First-principles data

- quartz (silicon(IV) oxide) (P3_221), defect pair of the sodium interstitial and magnesium on the silicon site, charge 0, spin 1/2, about C1 symmetry, nucleus: O with 1 Si at 1.61 Å, 1 Mg at 1.92 Å and 1 Na at 2.43 Å, 2.34 Å from the atom with the most spin: HSE06 p-orbital spin population in the atom's PAW sphere 0.362 electrons
- baddeleyite (zirconium(IV) oxide), defect pair of hafnium on the zirconium site and carbon on the oxygen site, charge +1, spin 1/2, on the O site with 3 Zr at a mean 2.09 Å, about C1 symmetry, nucleus: O with 1 C at 1.44 Å and 3 Zr at 2.23 to 2.24 Å, 1.44 Å from the atom with the most spin: HSE06 p-orbital spin population in the atom's PAW sphere 0.046 electrons
- rutile tin(IV) oxide (P4_2/mnm), silver on the tin site, charge 0, spin 1/2, about C2h symmetry, nucleus: O with 1 Ag at 2.02 Å and 2 Sn at 2.08 Å, 2.02 Å from the atom with the most spin, mean of 2 alike: HSE06 p-orbital spin population in the atom's PAW sphere 0.028 electrons
- AlN (aluminium nitride), gold on the aluminum site, charge +1, spin 3/2, about C3v symmetry, nucleus: N with 4 Al at 1.89 to 1.93 Å, 3.07 Å from the atom with the most spin: HSE06 p-orbital spin population in the atom's PAW sphere 0.024 electrons
- beta-Ga2O3 (C2/m), Ca on Ga's site next to Sn on Ga's site, charge +1, spin 1/2, on the Ga site with 6 O at a mean 2.00 Å and the Ga site with 6 O at a mean 2.00 Å, about C1 symmetry, nucleus: O with 3 Ga at 1.84 to 1.97 Å, 2.78 Å from the atom with the most spin: HSE06 p-orbital spin population in the atom's PAW sphere 0.061 electrons
- m-hafnium(IV) oxide, lanthanum on the hafnium site, charge +2, spin 3/2, about C1 symmetry, nucleus: O with 3 Hf at 2.09 to 2.24 Å and 1 O at 2.31 Å, 8.01 Å from the atom with the most spin: HSE06 (remark: a lower, rearranged state exists) p-orbital spin population in the atom's PAW sphere 0.352 electrons
- alpha-aluminum(III) oxide (R-3c), defect pair of gallium on the aluminum site and carbon on the aluminum site, charge 0, spin 1/2, about C1 symmetry, nucleus: O with 1 C at 1.39 Å and 3 Al at 1.96 to 2.17 Å, 1.39 Å from the atom with the most spin: HSE06 (remark: this charge is never the stable one) p-orbital spin population in the atom's PAW sphere 0.041 electrons
- MgO (Fm-3m), Li on Mg's site next to Na on Mg's site, charge 0, spin 1, about C2v symmetry, nucleus: O with 6 Mg at 2.10 to 2.17 Å, 2.73 Å from the atom with the most spin, mean of 2 alike: HSE06 (remark: HSE06, which gave the structure, may spread the hole too far) p-orbital spin population in the atom's PAW sphere 0.113 electrons
- cubic boron nitride, defect pair of the hydrogen interstitial and beryllium on the boron site, charge -1, spin 1/2, about C3v symmetry, nucleus: N with 3 B at 1.52 Å and 1 Be at 1.64 Å, 3.13 Å from the atom with the most spin: HSE06 (remark: this charge is never the stable one) p-orbital spin population in the atom's PAW sphere 0.007 electrons
- hafnon (hafnium(IV) silicate), defect pair of an oxygen-site vacancy and phosphorus on the silicon site, charge 0, spin 1/2, about Cs symmetry, nucleus: O with 1 P at 1.64 Å and 2 Hf at 2.14 to 2.24 Å, 4.3 Å from the atom with the most spin, mean of 2 alike: HSE06 (remark: this charge is never the stable one) p-orbital spin population in the atom's PAW sphere 0.019 electrons
- bixbyite yttrium sesquioxide, zinc on the yttrium site, charge -2, spin 1/2, on the Y site with 6 O at a mean 2.28 Å, about C1 symmetry, nucleus: O with 4 Y at 2.22 to 2.29 Å, 3.67 Å from the atom with the most spin: HSE06 (remark: this charge is never the stable one) p-orbital spin population in the atom's PAW sphere 0.016 electrons
- HfZrO4 (hafnium zirconate) (Pc), defect pair of tungsten on the hafnium site and aluminum on the zirconium site, polar orthorhombic phase, Hf and Zr in alternate (001) planes, charge +2, spin 1/2, about C1 symmetry, nucleus: O with 1 Al at 1.99 Å, 1 Zr at 2.06 Å and 1 Hf at 2.16 Å, 2.35 Å from the atom with the most spin: HSE06 p-orbital spin population in the atom's PAW sphere 0.161 electrons
- rutile titanium(IV) oxide, defect pair of an oxygen-site vacancy and gallium on the titanium site, charge +2, spin 1/2, about C1 symmetry, nucleus: O with 1 Ga at 2.02 Å and 2 Ti at 2.14 to 2.18 Å, with the most spin: HSE06 p-orbital spin population in the atom's PAW sphere 0.719 electrons
- hexagonal La2O3 (P-3m1), Ni on La's site, charge +1, spin 2, about Cs symmetry, nucleus: O with 1 Ni at 1.93 Å and 3 La at 2.35 Å, 1.93 Å from the atom with the most spin: HSE06 (remark: a lower, rearranged state exists) p-orbital spin population in the atom's PAW sphere 0.141 electrons
- GaN (gallium mononitride), defect pair of the fluorine interstitial and manganese on the gallium site, charge +2, spin 1/2, about Cs symmetry, nucleus: N with 1 Mn at 1.56 Å and 1 Ga at 2.03 Å, 1.56 Å from the atom with the most spin: HSE06 (remark: may be spin-contaminated) p-orbital spin population in the atom's PAW sphere -0.403 electrons
- alpha-quartz GeO2 (P3121), F on O's site next to Hf on Ge's site, charge 0, spin 1/2, about C1 symmetry, nucleus: O with 2 Ge at 1.74 to 1.77 Å, 1.77 Å from the atom with the most spin, the lower in isotropic coupling's size of 2 such: HSE06 (remark: this charge is never the stable one) p-orbital spin population in the atom's PAW sphere 0.049 electrons
- bixbyite In2O3 (Ia-3), Br on O's site, charge +2, spin 1/2, about C1 symmetry, nucleus: O with 4 In at 2.27 to 2.54 Å and 1 Br at 2.36 Å, with the most spin: HSE06 p-orbital spin population in the atom's PAW sphere 0.541 electrons
- C (carbon) (Fd-3m), defect pair of a substitutional beryllium impurity and a substitutional beryllium impurity, charge 0, spin 1, about C3v symmetry, nucleus: Be with 3 C at 1.77 Å and 1 Be at 1.86 Å, part of the defect, 1.77 Å from the atom with the most spin: HSE06 p-orbital spin population in the atom's PAW sphere 0.113 electrons
- β-trisilicon tetranitride (P6_3/m), defect pair of a silicon-on-nitrogen antisite and oxygen on the nitrogen site, charge -1, spin 1/2, on the N site with 3 Si at a mean 1.74 Å and the N site with 3 Si at a mean 1.74 Å, about C1 symmetry, nucleus: O with 2 Si at 1.59 to 1.66 Å, part of the defect, 2.54 Å from the atom with the most spin: HSE06 p-orbital spin population in the atom's PAW sphere 0.034 electrons